Calculated properties

compound; symmetry; functional; calculated E_gap [eV]
potassium chromium selenide (KCrSe); P4/nmm, no. 129; DFT-HSE06; 0.42